Computed values

compound & space group & system & functional & result \\
\hline
HfTe & I4$_1$md & shear strain of +4.5% between the [110] and [001] directions & PBEsol & energy relative to the unstrained cell 7.454 meV/atom; shear stress 2.409 GPa \\
ordered Cs$_{0.5}$Rb$_{0.5}$KS & P4mm & - & PBEsol & hole mass (harmonic mean over directions) 1.615 m_e; shear modulus (Hill average) 6.88 GPa; Young's modulus (Hill average) 18.35 GPa; elastic constant C11 31.01 GPa; elastic constant C12 6.10 GPa \\